First-principles data

- BaUO2(PO4)F (P21/c): r2SCAN maximum phonon wavenumber 1143 cm^-1, average phonon wavenumber 390 cm^-1, Debye temperature from the mean phonon frequency 748 K, largest gap in the vibrational density of states (VDOS) 196 cm^-1, phonon zero-point energy EZP 72.5 meV per atom, specific heat at constant volume at 298 K 0.352 J g⁻¹ K⁻¹
- TaLi₅O₅ (C2/c, #15): r2SCAN maximum phonon wavenumber 845 cm^-1, maximum longitudinal phonon frequency at the Gamma point 845 cm^-1, average phonon wavenumber 396 cm^-1, Debye temperature from the mean phonon frequency 759 K, largest gap in the vibrational density of states (VDOS) 12 cm^-1, phonon zero-point energy EZP 73.6 meV per atom
- AlTi₃C₄ (Pm-3m, #221): r2SCAN maximum phonon wavenumber 729 cm^-1, average phonon wavenumber 423 cm^-1, Debye temperature from the mean phonon frequency 811 K, largest gap in the vibrational density of states (VDOS) 0 cm^-1, phonon zero-point energy EZP 78.6 meV per atom, specific heat at constant volume at 298 K 0.645 J g⁻¹ K⁻¹
- RhMnSrO₆ (P312, #149): r2SCAN (remark: may be too low, without LO-TO splitting) maximum phonon wavenumber 679 cm^-1
- As₂Te₅ (C2/m, #12): r²SCAN+rVV10 (remark: may be too low, without LO-TO splitting) maximum phonon wavenumber 207 cm^-1
- CrLaSbO₆ (Cc, #9): r²SCAN+U maximum phonon wavenumber 731 cm^-1, maximum longitudinal phonon frequency at the Gamma point 731 cm^-1, average phonon wavenumber 371 cm^-1, Debye temperature from the mean phonon frequency 712 K, largest gap in the vibrational density of states (VDOS) 18 cm^-1, phonon zero-point energy EZP 69.1 meV per atom
- CsPaF6 (R-3): r2SCAN maximum phonon wavenumber 595 cm^-1, average phonon wavenumber 207 cm^-1, Debye temperature from the mean phonon frequency 398 K, largest gap in the vibrational density of states (VDOS) 230 cm^-1, phonon zero-point energy EZP 38.5 meV per atom, specific heat at constant volume at 298 K 0.370 J g⁻¹ K⁻¹
- NaPr2OsO6 (P21/c): r2SCAN maximum phonon wavenumber 708 cm^-1, average phonon wavenumber 320 cm^-1, Debye temperature from the mean phonon frequency 614 K, largest gap in the vibrational density of states (VDOS) 36 cm^-1, phonon zero-point energy EZP 59.6 meV per atom, specific heat at constant volume at 298 K 0.337 J g⁻¹ K⁻¹
- NpCuKS₃ (Cmcm, #63): r2SCAN maximum phonon wavenumber 321 cm^-1, average phonon wavenumber 173 cm^-1, Debye temperature from the mean phonon frequency 331 K, largest gap in the vibrational density of states (VDOS) 59 cm^-1, phonon zero-point energy EZP 32.1 meV per atom, specific heat at constant volume at 298 K 0.321 J g⁻¹ K⁻¹
- sodium tetrafluoroaurate(III) (I4/mcm, #140): r2SCAN maximum phonon wavenumber 631 cm^-1, maximum longitudinal phonon frequency at the Gamma point 626 cm^-1, average phonon wavenumber 258 cm^-1, Debye temperature from the mean phonon frequency 495 K, largest gap in the vibrational density of states (VDOS) 246 cm^-1, phonon zero-point energy EZP 48.0 meV per atom
- Sc₂Rb₃Cl₉ (R-3c, #167): r²SCAN+rVV10 maximum phonon wavenumber 392 cm^-1, maximum longitudinal phonon frequency at the Gamma point 392 cm^-1, average phonon wavenumber 148 cm^-1, Debye temperature from the mean phonon frequency 284 K, largest gap in the vibrational density of states (VDOS) 30 cm^-1, phonon zero-point energy EZP 27.5 meV per atom
- SnPtS₄ (P2/m, #10): r²SCAN+rVV10 maximum phonon wavenumber 351 cm^-1, maximum longitudinal phonon frequency at the Gamma point 346 cm^-1, average phonon wavenumber 236 cm^-1, Debye temperature from the mean phonon frequency 452 K, largest gap in the vibrational density of states (VDOS) 29 cm^-1, phonon zero-point energy EZP 43.8 meV per atom